## CrFe2Ir9 in P4/mmm
DFT (r2SCAN) results
B_0: 305 GPa

## Sc4GeSbSe2 in P2/m
DFT (r2SCAN) results
B_0: 78 GPa